## bilayer of GaSe-type GaInSe2 (Se-Ga-In-Se from the bottom) on SnSe2 sliding from AbC AccA to AbC BaaB stacking, stacking order: bottom → top, anions: uppercase, in-plane lattices: strained to match
optB86b-vdW results
remark: not checked against measurements; sensitive to the choice of valence shells
interlayer binding energy (in AbC AccA stacking): 19.45 meV/Å²
sliding barrier height leaving AbC AccA stacking: 19.78 meV per unit cell
interlayer sliding barrier per unit area leaving AbC AccA stacking: 1.531 meV/Å^2
sliding barrier out of AbC BaaB stacking: 15.40 meV per unit cell
peak interlayer shear stress out of AbC AccA stacking: 315 MPa

## GaAs (gallium(III) arsenide), Ag dopant on a Ga site, ground-state configuration in each charge state
DD-r²SCAN results
algebraically smallest eigenvalue of P_ij, the elastic dipole tensor, in the 0 charge state (positive if the crystal expands): -0.2 eV
intermediate eigenvalue of the elastic dipole tensor in charge state 0 (positive for lattice expansion): 0.8 eV
P_1 in the 0 charge state (elastic dipole principal values ordered P_1 ≥ P_2 ≥ P_3, positive for dilatation of the crystal): 7.0 eV

## 3C-carborundum (F4̄3m), vanadium dopant on a C site, net charge +1 e, 2 unpaired e⁻, V relaxed off-site as in an interstitial-vacancy complex
GGA-PBEsol results
remark: sensitive to a small gap between the defect's levels
on-site force constant of V along the softest direction: 11.9 eV/Å²
middle eigenvalue of the on-site force-constant matrix of V: 30.0 eV/Å²
largest eigenvalue of the on-site force-constant matrix of V: 30.5 eV/Å²

## MoP (molybdenum monophosphide) (P6̄m2), vacancy-mediated migration of Na, replacing molybdenum, with a molybdenum-site vacancy as its partner
r²SCAN results
remark: a structure wasn't relaxed in its final electronic state
QTAIM charge of Na in the ground-state configuration: 0.79 e
m_Na, lowest-energy state: 0 μ_B
relaxation volume in the lowest-energy state: 4.8 Å^3
shortest Na-P distance in the lowest-energy state: 2.55 Å
shortest Na-Mo distance in the lowest-energy state: 3.18 Å

## α-cristobalite SiO2(101) with 4.9 single silanols per nm², reaction O-AlH2(NEtMe2)* + H2O → O-AlH(OH)(NEtMe2)* + H2 (co-reactant's ligand exchange; following O-H* + AlH3(NEtMe2) → O-AlH2(NEtMe2)* + H2; the grafted Al is bonded to one O of the surface), 1.63 nm² cell
RPBE//r²SCAN+rVV10 results
remark: r2SCAN+rVV10 missed its lab check on barriers
reaction barrier with respect to the adsorbed initial state: 0.79 eV
ΔE_TS (vs. separated reactants): 0.40 eV
reverse energy barrier from the product state before desorption: 1.62 eV

## a-Si₂N₂O, reaction Si-O + H2S → Si-SH + H-O of one molecule with one Si-O bond, for one 1.63 Å Si–O bond selected for low transition-state energy, attacked Si coordinated by 3 O and 1 N, leaving O by 2 Si, Si–O–Si angle 122°
r²SCAN on r²SCAN+rVV10 geometries results
remark: barely checked against measurements; a learned potential made the glass; probably about 0.2 eV too low, to judge by coupled cluster on molecules; the attacked bond doesn't fully break
E_TS (vs. free gas + empty glass): 1.62 eV
ΔE‡ relative to the molecule's lowest minimum beside the bond: 1.14 eV

## aqueous Si-O scission with OH⁻ as the etching species (Si(OSiH₃)F₂-OSiH₃ cluster for SiO₂), microsolvated by 2 extra waters, 1 mol/L etchant, associative route
ωB97M-V/SMD//B3LYP-D4 results
remark: this method missed its lab check
overall free-energy barrier ΔG‡ (25 °C, largest climb from the reactants or any earlier minimum): 60.7 kJ mol⁻¹
log10 k (Eyring, per bond, k in s⁻¹, 25 °C, 1 M etchant): 2.2

## aluminum and vanadium co-doped ZrO₂, monoclinic P21/c polymorph, 3.12% and 3.12% of cation sites respectively, zero pressure, one Zr₃₀AlVO₆₄ SQS
r²SCAN+rVV10 results
mass per unit volume: 5.712 g/cm³
effective frequency of the polar lattice vibrations: 343 1/cm